Calculated properties

According to HSE06 on r2SCAN geometries, an In atom (bonded to 5 O; 3.43 Å from the defect) at interstitial H (charge +1; as a hydroxyl; nearest metals In at 2.4 Å, In at 2.6 Å, Ga at 2.9 Å, Ga at 3.0 Å and Zn at 3.2 Å) in low-density amorphous structure of InGaZnO4 at 5.24 grams per cubic centimetre (remark: such values missed their lab check, which had only other elements; a learned potential made the glass) has a ¹¹⁵In nuclear quadrupole coupling constant (C_Q) of -142 MHz.